Simulation summary

Q: What does r²SCAN ΔSCF on r²SCAN+rVV10 geometries give for a C atom (bonded to 2 O and C) of intact adsorbed acetic acid on monoclinic HfO<sub>2</sub>(001) after fluorination, with 7.6 F atoms/nm² in bridge sites (θ = 0.95 nm⁻²) (remark: not checked against measurements; one of several forms of this termination; the surface is metastable, as it has a lower form)?
A: The initial-state contribution to the C 1s core-level shift relative to C bonded to 2 O and C in gas-phase AcOH is 1.62 eV.

Task: estimate the r²SCAN ΔSCF on r²SCAN+rVV10 geometries result for a C atom (in C11H10Co2O5; bonded to 2 C and 2 Co) of the adsorbed product of the step CCTBA → CO* + C11H10Co2O5* (CCTBA dissociates at its Co-C bond) on clean Al(111) (θ = 0.91 nm⁻²) (remark: not checked against measurements; the product may have lower forms).
Answer: initial-state part of the C 1s shift (relative to C bonded to 2 C and 2 Co in gaseous CCTBA, after adding the adsorbate-free surface's work function) 0.02 eV

Q: What does r²SCAN ΔSCF on r²SCAN+rVV10 geometries give for a C atom (bonded to 3 H and C; one of 3 alike) of intact adsorbed tBuNHNH2 on clean Cu(111) (θ = 1.14 nm⁻²) (remark: not checked against measurements)?
A: The initial-state part of the C 1s shift (relative to C bonded to 3 H and C in gaseous tBuNHNH2, a mean over 3 such atoms, after adding the adsorbate-free surface's work function) is 1.96 eV.